Computed values

compound & space group & theory & remark & formation energy referenced to the Imm2 phases of ZrTiAs2Te2 and ZrTiAs2Se2 [meV per atom] \\
\hline
ZrTiAs2TeSe & Imm2 & LDA & doubtful: it includes the strain energy of another functional's geometry & 27.70 \\